Calculations on the (11-20) MgPt2Ga surface in P63/mmc (10.6 Å film) with HISS yield an electron work function of 4.7 eV.
With SCAN, we obtain for a 2D slab of SnBiSe in P3m1 (2 layers) (remark: doubtful) an electron work function of 3.5 eV.
Calculations on the (100) V7Ge surface in I4/mmm (6.3 Å film) with DFT (r2SCAN) yield an electron work function of 4.7 eV.
Calculations on the (001) Mg2Au2Ag3 surface in C2/m (12.9 Å film) with OFR2 yield an electron work function of 4.1 eV.
Calculations on the (100) Ta4Nb5 surface in I4/mmm (14.7 Å film) with DFT (PBEsol) yield an electron work function of 3.8 eV.
Calculations on the (110) CaLaYAg surface in P4mm (7.7 Å film) with optB88-vdW yield an electron work function of 3.0 eV.
With hybrid DFT (HSE06), we obtain for the (001) Pt2Cu surface in Cmcm (9.7 Å film) an electron work function of 5.4 eV.
Calculations on the (10-11) Ag7Cu2 surface in P-3m1 (9.7 Å film) with HISS yield an electron work function of 4.1 eV.
Calculations on the (100) SnHg3S4 surface in I-42m (9.0 Å film) with DFT (r2SCAN) yield an electron work function of 4.3 eV.
Calculations on a (001)-cut slab of Pt6Ni2Al (about 8 Å thick (on the ordered crystal's own axes), with Ir for the outermost Pt) with DFT (PBEsol) yield an electron work function of 5.3 eV.
With hybrid DFT (HSE06), we obtain for the (010) Ni2GaS3 surface in Cc (10.8 Å film) an electron work function of 5.6 eV.
With DFT (PBEsol), we obtain for the (111) VCr surface in Fd-3m (16.6 Å film) an electron work function of 4.1 eV.
Calculations on a (10-10)-cut slab of MgLaPd2Ge2 (about 8 Å thick (on the ordered crystal's own axes)) with DFT-LDA yield an electron work function of 4.8 eV.
Calculations on the (010) surface of LaFe2C2 in Fddd (4.3 Å film) with DFT (r2SCAN) yield an electron work function of 2.9 eV.
With DFT (PBEsol), we obtain for the (010) surface of V3WRu2 in Cmmm (12.7 Å film) an electron work function of 4.9 eV.
With DFT (r2SCAN), we obtain for the (110) surface of BaY4In5 in P4/mmm (8.0 Å film) an electron work function of 3.5 eV.
With DFT (PBEsol), we obtain for the (100) Sr2SnSb2 surface in P4/mbm (16.4 Å film) an electron work function of 3.0 eV.
Calculations on the (10-10) CoAg surface in P-3m1 (7.0 Å film) with DFT (PBEsol) yield an electron work function of 4.7 eV.
Calculations on the (010) MgIn2 surface in Cm (10.0 Å film) with WC yield an electron work function of 3.5 eV.
Calculations on a (110)-cut slab of Ca3Pd2Au (about 7 Å thick, with Cu for the outermost Au) with hybrid DFT (HSE06) yield an electron work function of 3.1 eV.
With HISS, we obtain for the (0001) Mg4PdZn2 surface in R-3m (14.4 Å film) an electron work function of 3.4 eV.
With DFT-LDA, we obtain for the (100) BaPt2Ga2 surface in P4/nmm (4.4 Å film) an electron work function of 3.0 eV.
Calculations on the (110) Pd5Sn surface in C2/m (10.8 Å film) with rev-vdW-DF2 yield an electron work function of 4.9 eV.
With hybrid DFT (HSE06), we obtain for the (010) TaW3 surface in Immm (9.0 Å film) an electron work function of 4.8 eV.
Calculations on the (001) Y6Rh5Ga surface in Immm (7.2 Å film) with vdW-DF-C09 yield an electron work function of 3.1 eV.
With DFT (PBEsol), we obtain for the (001) Zr5Se4 surface in I4/m (7.2 Å film) an electron work function of 3.4 eV.
Calculations on a 2D slab of ordered Ge0.4Si0.6C in Imm2 (1 layer) with DFT (PBEsol) (remark: doubtful) yield an electron work function of 4.6 eV.
Calculations on a (001)-cut slab of Ca4LaSe5 (about 15 Å thick ({100} on the underlying cubic axes), with Mg for the outermost Ca) with DFT (r2SCAN) yield an electron work function of 3.6 eV.
Calculations on the (001) ScPtGe surface in Pnma (14.8 Å film) with hybrid DFT (HSE06) yield an electron work function of 3.5 eV.
Calculations on the (11-20) surface of Sc2SbTe in R3m (4.0 Å film) with DFT (r2SCAN) yield an electron work function of 4.0 eV.
With DFT (r2SCAN), we obtain for the (001) surface of Co8Au in I4/mmm (3.5 Å film) an electron work function of 4.5 eV.
Calculations on the (110) Y5NiAu4 surface in P4/mmm (5.0 Å film) with r2SCAN+rVV10 yield an electron work function of 3.3 eV.